Calculated properties

revPBE gives the (10-10) surface of hcp Ag (space group P63/mmc) (4.9 Å film) (remark: doubtful: it includes the strain energy of another functional's geometry) a specific surface energy of 0.58 J m-2. Experimentally, Ag (Fm-3m) has a mean surface energy of 1.14 J/m² (crystal-vapor).
GGA-PBE predicts that cubic aluminium antimonide (110) (8.7 Å film) (remark: doubtful: it includes the strain energy of another functional's geometry) has a specific surface energy of 0.54 J m-2.
RPBE predicts that WC-type niobium(III) nitride (11-20) (5.9 Å film) (remark: doubtful: it includes the strain energy of another functional's geometry) has a specific surface energy of 2.59 J m-2.
r2SCAN meta-GGA gives orthorhombic NbTiGe<sub>2</sub> (010) (space group Cmmm) (9.5 Å film) (remark: doubtful: it includes the strain energy of another functional's geometry) a specific surface energy of 1.08 J m-2.
GGA-PBE predicts that the (11-20) surface of InGaAlAs3 (space group P3m1) (6.2 Å film) (remark: doubtful: it includes the strain energy of another functional's geometry) has a specific surface energy of 0.56 J m-2.
GGA-PBEsol predicts that a (110)-oriented surface of tetragonal divanadium nitride (V<sub>2</sub>N) (space group I4<sub>1</sub>/amd) (5.6 Å film) has a specific surface energy of 3.10 J m-2.
PET-OMat-S (machine-learned potential) gives rhombohedral TiNiSi<sub>4</sub> (11-20) (space group R-3m) (3.7 Å film) a specific surface energy of 1.42 J m-2.
PET-OMat-S (machine-learned potential) predicts that a (010)-oriented surface of orthorhombic indium monoantimonide (InSb) (space group Pmmn) (6.0 Å film) has a specific surface energy of 0.20 J m-2.
MACE-MPA-0 (machine-learned potential) predicts that the (100) surface of ZrTiO4 (space group I-4m2) (7.8 Å film) has a specific surface energy of 0.54 J m-2.
PET-OMAD-S (machine-learned potential) gives orthorhombic TaNbP<sub>2</sub> (010) (space group Imm2) (8.4 Å film) a specific surface energy of 2.90 J m-2.
GGA-PBEsol predicts that the (010) surface of InGa2P3 (space group Imm2) (5.9 Å film) has a specific surface energy of 0.86 J m-2.
CHGNet 0.3.0+D3(BJ) (machine-learned potential) predicts that a (001)-oriented surface of monoclinic aluminum orthotantalate (AlTaO<sub>4</sub>) (space group P2/c) (7.3 Å film) has a specific surface energy of 1.50 J m-2.
RPBE gives antifluorite dilithium selenide (110) (17.0 Å film) (remark: doubtful: it includes the strain energy of another functional's geometry) a specific surface energy of 0.44 J m-2.
PET-MAD-S 1.6 (machine-learned potential) predicts that the (010) surface of HfMoO5 (space group Cm) (9.6 Å film) has a specific surface energy of 0.35 J m-2.
PET-OMAD-S (machine-learned potential) gives rhombohedral CdZnSeTe (11-20) (space group R3m) (6.5 Å film) a specific surface energy of 0.34 J m-2.
DFT-LDA gives the (11-20) surface of Zn2SSe (space group R3m) (3.9 Å film) (remark: doubtful: it includes the strain energy of another functional's geometry) a specific surface energy of 0.47 J m-2.
PET-OMAD-S (machine-learned potential) predicts that monoclinic MgCu<sub>2</sub>SnSe<sub>4</sub> (100) (space group C2/m) (12.6 Å film) has a specific surface energy of 0.37 J m-2.
GGA-PBEsol gives hexagonal Mo<sub>3</sub>InTe<sub>3</sub> (0001) (space group P6<sub>3</sub>/m) (4.6 Å film) a specific surface energy of 0.93 J m-2.
PET-MAD-S 1.6 (machine-learned potential) gives AuCu3-type LuGa<sub>3</sub> (111) (9.6 Å film) a specific surface energy of 1.11 J m-2.
r2SCAN meta-GGA gives hexagonal RuPt (11-20) (space group P-6m2) (5.5 Å film) a specific surface energy of 2.49 J m-2.
rigid-ion Morse (force field) gives perovskite magnesium metagermanate (001) (7.4 Å film) a specific surface energy of 1.87 J m-2.
PET-OMAD-S (machine-learned potential) predicts that trigonal Ga<sub>2</sub>NAs (11-20) (space group P3m1) (7.1 Å film) has a specific surface energy of 0.14 J m-2.
LAK gives cubic boron monoarsenide (110) (10.1 Å film) (remark: doubtful: it includes the strain energy of another functional's geometry) a specific surface energy of 1.61 J m-2.
PET-OMat-S (machine-learned potential) predicts that monoclinic Ti<sub>3</sub>Te<sub>4</sub> (001) (space group C2/m) (18.6 Å film) has a specific surface energy of 0.88 J m-2.
MS2 predicts that rhombohedral Al<sub>5</sub>PAs<sub>4</sub> (11-20) (space group R3m) (6.0 Å film) (remark: doubtful: it includes the strain energy of another functional's geometry) has a specific surface energy of 0.96 J m-2.
PET-OMAD-S (machine-learned potential) gives the (010) surface of Sb4SeTe5 (space group C2/m) (4.2 Å film) a specific surface energy of 0.24 J m-2.
r2SCAN meta-GGA gives tr3-calcium disilicide (11-20) (9.5 Å film) a specific surface energy of 1.18 J m-2.
GGA-PBEsol gives rhombohedral BaPtZnGa (11-20) (space group R3m) (4.4 Å film) a specific surface energy of 0.83 J m-2.
SevenNet-l3i5+D3(BJ) (machine-learned potential) gives baddeleyite-type hafnium(IV) oxide (010) (5.2 Å film) a specific surface energy of 2.59 J m-2.
DFT-LDA predicts that tetragonal Ti<sub>2</sub>Ag (001) (space group I4/mmm) (6.0 Å film) has a specific surface energy of 3.01 J m-2.
PET-OMat-S (machine-learned potential) gives monoclinic SnGeSeTe (010) (space group Cm) (4.2 Å film) a specific surface energy of 0.15 J m-2.
SevenNet-l3i5 (machine-learned potential) gives orthorhombic CdHgZnTe<sub>3</sub> (010) (space group Imm2) (9.0 Å film) a specific surface energy of 0.14 J m-2.